HSE06 predicts that F interstitial in an amorphous In-Zn mixed oxide (In:Zn = 2:1 by moles of metal) (at a site where it rests at charge -1 as a fluoride ion, with F bonded to In at 2.13 Å, Zn at 2.25 Å, Zn at 2.30 Å, Fermi level at the conduction band minimum, against ½F2) (remark: a learned potential made the glass; not checked against measurements; one site in one model) has a formation energy in charge state -1 of -2.89 eV. optB88-vdW//rev-vdW-DF2 predicts that CH2CH adsorbed on the N/Ti termination of TiN(100) (remark: the same calculation in rev-vdW-DF2 missed its lab check) has a formation energy (reference species: CH4(g), H2(g)) of 2.54 eV. r2SCAN+rVV10//rev-vdW-DF2 gives AlBrI3 on the γ-TiAl(110) surface terminated by Al (remark: the same calculation in rev-vdW-DF2 missed its lab check; the slab's lower magnetic state isn't used) a formation energy ΔEf with respect to solid aluminum and gaseous HBr, HI and H2 of -6.11 eV. optB88-vdW//rev-vdW-DF2 gives Rh(CH2CHCH)(CO)2 on Si-terminated MnP-type RhSi(011), axes b < a < c (remark: the same calculation in rev-vdW-DF2 missed its lab check) a formation energy ΔEf with respect to solid rhodium and gaseous CH4, H2O and H2 of 5.00 eV. r2SCAN+rVV10//rev-vdW-DF2 predicts that adsorbed CH3CH2CH2CH2 on Ru(10-11) (remark: the same calculation in rev-vdW-DF2 missed its lab check) has a formation energy (reference species: CH4(g), H2(g)) of 1.60 eV. optB88-vdW//rev-vdW-DF2 predicts that Ir(cyclo[C(CHCH3)CHCHCHCH])/Ir(111) (remark: the same calculation in rev-vdW-DF2 missed its lab check) has a ΔEf (vs. Ir(s), CH4(g), H2(g)) of 6.43 eV. RPBE//rev-vdW-DF2 predicts that adsorbed Cu(CH3NC(CH3)NCH2) on Cu(111) (remark: the same calculation in rev-vdW-DF2 missed its lab check) has a formation energy ΔEf with respect to solid copper and gaseous CH4, NH3 and H2 of 7.07 eV. rev-vdW-DF2 predicts that MoI2/Mo3Si(110) (Si-terminated) (remark: this method missed its lab check) has a ΔEf (vs. Mo(s), HI(g), H2(g)) of -2.88 eV. optB88-vdW//rev-vdW-DF2 predicts that adsorbed HCOO on Mo(110) with preadsorbed CH2CHCH2 at 2.7 per nm² (1.12 nm² cell) (remark: the same calculation in rev-vdW-DF2 missed its lab check on clean surfaces) has a formation energy referenced to gas-phase H2O, CH4 and H2 of -0.24 eV and a weakening of adsorption relative to the clean surface (positive if weaker) of 0.02 eV. RPBE//rev-vdW-DF2 gives Ru(acac)(CO)2 adsorbed on Al-terminated RuAl(100) (acac: acetylacetonate) (remark: the same calculation in rev-vdW-DF2 missed its lab check) a formation energy ΔEf with respect to solid ruthenium and gaseous CH4, H2O and H2 of 7.81 eV. HISS predicts that O interstitial in amorphous In-Ga-Zn-O (In:Ga:Zn = 3:2:1) (at a site where it rests at charge 0 as a peroxide ion, with O bonded to In at 2.15 Å, Zn at 2.17 Å, In at 2.55 Å, and O bonded to Ga at 1.88 Å, Zn at 2.19 Å, Fermi level at the conduction band minimum, against ½O2) (remark: a learned potential made the glass; not checked against measurements, and a related check on crystals missed; a single hole may be bound too weakly; one site in one model) has a formation energy in charge state -1 of -0.20 eV. optB88-vdW//rev-vdW-DF2 gives atomic H adsorbed on Rh(111) precovered with 5.1 H per nm² (1.57 nm² cell) (remark: the same calculation in rev-vdW-DF2 missed its lab check on clean surfaces) an E_form (ref. H2(g)) of -0.44 eV. RPBE//rev-vdW-DF2 gives SiClF2 adsorbed on the Co/Si termination of CoSi2(110) (remark: the same calculation in rev-vdW-DF2 missed its lab check) a formation energy ΔEf with respect to gaseous HF, SiH4, HCl and H2 of -3.25 eV. HISS gives O interstitial in amorphous InGaZnO4 (at a site where it rests at charge 0 as a peroxide ion, with O bonded to In at 2.24 Å, In at 2.25 Å, In at 2.30 Å, and O bonded to Ga at 2.09 Å, Ga at 2.32 Å, Fermi level at the conduction band minimum, against ½O2) (remark: a learned potential made the glass; not checked against measurements, and a related check on crystals missed; one site in one model) a formation energy in charge state 0 of 1.19 eV and a formation energy in charge state -2 of -1.92 eV. rev-vdW-DF2 predicts that SiF2N(CH3)2 adsorbed on δ-Ni2Si(100) (b < a < c setting) with Ni termination (remark: this method missed its lab check) has a formation energy relative to CH4(g), NH3(g), SiH4(g), HF(g) and H2(g) of -2.98 eV. optB88-vdW//rev-vdW-DF2 predicts that Ti(CH3) adsorbed on Si-terminated TiSi2(111) (Strukturbericht C54) (remark: the same calculation in rev-vdW-DF2 missed its lab check) has a ΔEf (vs. Ti(s), CH4(g), H2(g)) of -0.12 eV. rev-vdW-DF2 predicts that CH2OH adsorbed on Si-terminated tetragonal WSi2(112) (remark: this method missed its lab check) has a formation energy referenced to gas-phase CH4, H2O and H2 of 0.59 eV. HSE06 gives an O vacancy near the interface of amorphous Al2O3 on amorphous In3GaZn2O8 (1.2 Å into the amorphous Al2O3 from interface 1, at a site bonded to 3 Al, Fermi level at the VBM of amorphous In3GaZn2O8, against O2 molecules) (remark: one site in one model; not converged with the cell's size; a lower structure may be missing; not checked against measurements) a defect formation energy in charge state +2 of -1.78 eV. r2SCAN+rVV10//rev-vdW-DF2 predicts that Ta(HBr)(NH2)Br(ads) on nitrogen-terminated ε-TaN(10-11) (remark: the same calculation in rev-vdW-DF2 missed its lab check) has a formation energy ΔEf with respect to solid tantalum and gaseous HBr, NH3 and H2 of -4.02 eV. optB88-vdW//rev-vdW-DF2 gives CH2CHC adsorbed on Co/Si-terminated CoSi(100) (remark: the same calculation in rev-vdW-DF2 missed its lab check) a formation energy (reference species: CH4(g), H2(g)) of 3.22 eV. r2SCAN gives an O2 molecule at an interstitial site in amorphous InGaZnO with an In:Ga:Zn ratio of 1:1:2 (at a site beside a void where it rests at charge 0 as a triplet O2 molecule, with O bonded to no metal, and O bonded to no metal, Fermi level at the conduction band minimum, against O2 gas) (remark: a learned potential made the glass; not checked against measurements, and a related check on crystals missed; without dispersion; one site in one model) a formation energy in charge state 0 of 0.12 eV, a formation energy in charge state -1 of 0.00 eV and a formation energy in charge state -2 of -0.17 eV. HISS gives interstitial O in amorphous In-Ga-Zn oxide (In:Ga:Zn = 5:1:6) (at a site where it rests at charge 0 as a peroxide ion, with O bonded to In at 2.17 Å, Zn at 2.21 Å, In at 2.55 Å, and O bonded to In at 2.13 Å, In at 2.38 Å, In at 2.41 Å, Fermi level at the conduction band minimum, against ½O2) (remark: a learned potential made the glass; not checked against measurements, and a related check on crystals missed; one site in one model) a formation energy in charge state 0 of 0.46 eV and a formation energy in charge state -2 of -1.30 eV. optB88-vdW//rev-vdW-DF2 gives SiH/NbSi2(10-12) (Si-terminated) (remark: the same calculation in rev-vdW-DF2 missed its lab check) a formation energy (reference species: SiH4(g), H2(g)) of -0.62 eV. HSE06 (relaxed in HSE06) gives a substitutional chlorine impurity (Cl_O) in amorphous In-Ga-Zn-O of composition In:Ga:Zn = 1:3:6 (at an O site originally bonded to Ga at 1.82 Å, Zn at 1.87 Å, Zn at 1.94 Å, Fermi level at the conduction band minimum, against ½Cl2 and ½O2) (remark: a learned potential made the glass; not checked against measurements; one site in one model) a formation energy in charge state +1 of 2.33 eV.